Computed values

r2SCAN+rVV10 gives a neutral vacancy on the In sublattice in AlInPSb in #160 (28-atom supercell, referenced to the pure elements) (remark: doubtful: it includes the strain energy of another functional's geometry) a defect formation enthalpy ΔH_f of 4.18 eV.
r2SCAN+D3(BJ)-ATM predicts that Na₄O₈SSe in #22 (remark: doubtful: it includes the strain energy of another functional's geometry) has an E_f of -1.76 eV/atom.